Simulation summary

- AuPt2Sc5 (space group Pbam, orthorhombic): DFT (r2SCAN) resistivity times mean free path along worst axis 32.0 ×10⁻¹⁶ Ω m²
- Co5MoTi4 (space group P4/mmm, tetragonal): DFT (r2SCAN) resistivity times mean free path along worst axis 22.2 ×10⁻¹⁶ Ω m², spin polarisation of current 27 %
- In2Mg3Ca (space group C2/m, monoclinic): DFT (r2SCAN) resistivity times mean free path along worst axis 35.2 ×10⁻¹⁶ Ω m²
- Ag4RhY5 (space group P4/mmm, tetragonal): DFT (r2SCAN) resistivity times mean free path along worst axis 19.7 ×10⁻¹⁶ Ω m²